Computed values

Compound; Space group; System; Method; Remark; Result
MnPdCu4; F-43m; Mg substituting for Mn, 1 in 4; hybrid DFT (HSE06); -; "DOS near EF (about ±0.4 eV) 0.277 states/eV per atom; spin polarisation near the Fermi level -5.01 %; net μ_spin per cell 14.17 Bohr magnetons; largest single-site spin moment (m_max) 4.550 Bohr magnetons"
Ba2Ir3O9; I23; P substituting for O (P_{O}) (site 2 of 2), sublattice concentration 1/18; DFT (PBEsol); -; DOS near EF (about ±0.4 eV) 0.486 states/eV per atom
YCo2Si2; I4/mmm; neutral Y vacancy, 25-atom cell; hybrid DFT (HSE06); -; DOS near EF (about ±0.4 eV) 0.284 states/eV per atom
Au4AgCu2Sn5; P3m1; neutral Sn-site vacancy (V_{Sn}) (site 4 of 5), calculated in a cell of 36 atoms; DFT (PBEsol); doubtful; DOS near EF (about ±0.4 eV) 0.377 states/eV per atom
TiTaAl4; I-4m2; Ga substituting for Al (next to 8 Al and 4 Ti), 1 in 16; MVS; -; DOS near EF (about ±0.4 eV) 0.420 states/eV per atom
Ti4Co7Ge6; Im-3m; Sn substituting for Co (Sn_{Co}) (6-fold site), sublattice concentration 1/14; WC; -; "DOS near EF (about ±0.4 eV) 0.928 states/eV per atom; largest single-site spin moment (m_max) 0.000 Bohr magnetons"
TaMo2Se6; Cm; -; vdW-DF2; -; DOS near EF (about ±0.4 eV) 0.391 states/eV per atom
H-phase Ti2AlC; -; Y substituting for Ti (Y_{Ti}), sublattice concentration 1/16; DFT (PBEsol); -; DOS near EF (about ±0.4 eV) 0.457 states/eV per atom